a trigonal TiTe2(0001)/rhombohedral RbNdS2(10-14) Schottky contact was studied in r²SCAN+rVV10 with HSE06 band edges (remark: this method failed a lab check: a barrier's change between two metals on one substrate; 4f levels left out), where its ΦBn equals 2.31 eV and its ΦBp equals 0.765 eV. Within r²SCAN+rVV10 with HSE06 band edges, a tetragonal Sn(100)/rhombohedral KPrO2(0001) Schottky contact (remark: this method failed a lab check: a barrier's change between two metals on one substrate; 4f levels left out) is found to have a ΦBn of 4.29 eV and a ΦBp of 0.738 eV. the Ru2Si/GaSb(100) interface was studied in r²SCAN with HSE06 band edges (remark: this method failed a lab check: a barrier's change between two contacts on one III–V crystal; this method failed a lab check: a barrier's change between two nitrides or other such compounds on Si or Ge), where its ΦBn equals 0.383 eV and its ΦBp equals 0.155 eV. Within r²SCAN+rVV10 with HSE06 band edges, P42/mnm V8N(110) on I-42d AgAlSe2(101) (remark: this method failed a lab check: a barrier's change between two metals on one substrate) is found to have a ΦBn of 0.420 eV and a ΦBp of 1.89 eV. Within r²SCAN+rVV10 with HSE06 band edges, Im-3m Na(100) on Ima2 Ba2In2O5(100) (remark: this method failed a lab check: a barrier's change between two metals on one substrate) is found to have a ΦBn of 0.293 eV and a ΦBp of 1.89 eV. a cubic Ta(100)/cubic CaO(100) Schottky contact was studied in r²SCAN+rVV10 with HSE06 band edges (remark: this method failed a lab check: a barrier's change between two metals on one substrate), where its ΦBn equals 0.603 eV and its ΦBp equals 4.71 eV. Within r²SCAN+rVV10 with HSE06 band edges, a cubic Pd(110)/orthorhombic LaOS(201) Schottky contact, fit 4 (remark: this method failed a lab check: a barrier's change between two metals on one substrate) is found to have a ΦBn of 1.76 eV and a ΦBp of 0.756 eV. Ga on SiGe(110) was studied in r²SCAN with HSE06 band edges, where its ΦBn equals 0.851 eV and its ΦBp equals 0.184 eV. a cubic Ir3Ge7(110)/trigonal SiO2(01-11) Schottky contact was studied in r²SCAN+rVV10 with HSE06 band edges (remark: this method failed a lab check: a barrier's change between two metals on one substrate), where its ΦBn equals 4.23 eV and its ΦBp equals 3.63 eV. Within r²SCAN+rVV10 with HSE06 band edges, P63/mmc Sr(10-10) on F-43m InP(111)A, fit 2 (remark: this method failed a lab check: a barrier's change between two metals on one substrate) is found to have a ΦBn of 0.486 eV and a ΦBp of 0.896 eV. an orthorhombic NiSi(001)/cubic C(100) Schottky contact was studied in r²SCAN+rVV10 with HSE06 band edges (remark: this method failed a lab check: a barrier's change between two metals on one substrate), where its ΦBn equals 4.46 eV and its ΦBp equals 0.844 eV. Within r²SCAN+rVV10 with HSE06 band edges, an orthorhombic CrB(111)/orthorhombic Ca2SnO4(101) Schottky contact (remark: this method failed a lab check: a barrier's change between two metals on one substrate) is found to have a ΦBn of 0.608 eV and a ΦBp of 3.87 eV.